{"compound": "At2Pb", "space_group": "P63mc, #186", "system": "two-dimensional crystal, 1-layer slab", "method": "rVV10", "formation energy [eV per atom]": -0.58}
{"compound": "Ni3WZn2", "space_group": "P4/mmm, #123", "method": "PBEsol", "formation energy [eV per atom]": -0.18}
{"compound": "ordered Zn0.5Hg0.5S0.5Se0.5", "space_group": "Cc, #9", "method": "WC", "remark": "doubtful: it includes the strain energy of another functional's geometry", "formation energy [eV per atom]": -0.47}
{"compound": "AlBaGaSe4", "space_group": "P4/nbm, #125", "method": "r2SCAN+D3(BJ)", "remark": "doubtful: it includes the strain energy of another functional's geometry", "formation energy [eV per atom]": -1.39}
{"compound": "Ba3Cu4Sb4", "space_group": "C2/m", "method": "r²SCAN", "formation energy [eV per atom]": -0.68}
{"compound": "Hf3S4Se8Ti2Zr", "space_group": "P1, #1", "method": "r²SCAN", "remark": "doubtful: it includes the strain energy of another functional's geometry", "formation energy [eV per atom]": -1.55}
{"compound": "CCrNa3O7Si", "space_group": "P21/m, #11", "method": "r²SCAN", "formation energy [eV per atom]": -2.28}
{"compound": "Ge2Hf2Pd", "space_group": "P4/mbm, #127", "method": "r²SCAN", "formation energy [eV per atom]": -0.71}
{"compound": "GaIn2P2Sb", "space_group": "Imm2, #44", "method": "vdW-DF-C09", "remark": "doubtful: it includes the strain energy of another functional's geometry", "formation energy [eV per atom]": -0.16}
{"compound": "CdCu2In2Se5", "space_group": "Cm, #8", "method": "HSE06", "remark": "doubtful: it includes the strain energy of another functional's geometry", "formation energy [eV per atom]": -0.61}
{"compound": "Se5Ta3Te", "space_group": "Cm, #8", "method": "MACE-MPA-0 (machine-learned potential)", "remark": "doubtful: it includes the strain energy of another functional's geometry", "formation energy [eV per atom]": -0.73}
{"compound": "AgCoLa2", "space_group": "P21/m, #11", "method": "mBEEF", "remark": "doubtful: it includes the strain energy of another functional's geometry", "formation energy [eV per atom]": -0.21}
{"compound": "Al5Cu3Ru2", "space_group": "C2/m, #12", "method": "HSE06", "formation energy [eV per atom]": -0.46}
{"compound": "Hg4PdZr3", "space_group": "I4/mmm, #139", "method": "rSCAN", "remark": "doubtful: it includes the strain energy of another functional's geometry", "formation energy [eV per atom]": -0.18}
{"compound": "Al3AsSb2", "space_group": "I-4m2, #119", "method": "r²SCAN", "formation energy [eV per atom]": -0.36}
{"compound": "Ga3LaRh", "space_group": "I4mm, #107", "method": "PBEsol", "formation energy [eV per atom]": -0.71}
{"compound": "SbSe4Sn2", "space_group": "Fdd2, #43", "method": "r²SCAN", "formation energy [eV per atom]": -0.31}
{"compound": "S2Se2SnZn2", "space_group": "P2, #3", "method": "SOGGA11", "formation energy [eV per atom]": -0.43}
{"compound": "Ga3Mg3PdPt2", "space_group": "P-62m, #189", "method": "SevenNet-0 (machine-learned potential)", "remark": "doubtful: it relaxed to a cell whose proportions differ from the given one's by over 8%", "formation energy [eV per atom]": -0.69}
{"compound": "Nb6AlSn", "space_group": "Pm-3", "method": "LAK", "formation energy [eV per atom]": -0.22}
{"compound": "CaO4SnSr", "space_group": "Cmcm, #63", "method": "WC", "remark": "doubtful: it includes the strain energy of another functional's geometry", "formation energy [eV per atom]": -2.45}
{"compound": "MnCoNi2", "space_group": "I4/mmm", "method": "PET-OMat-S (machine-learned potential)", "formation energy [eV per atom]": -0.03}
{"compound": "Ag7Au2PdSn2", "space_group": "Cm, #8", "method": "HSE06", "formation energy [eV per atom]": -0.08}
{"compound": "CuIrTi4", "space_group": "P4/mmm, #123", "method": "r2SCAN+SOC", "formation energy [eV per atom]": -0.44}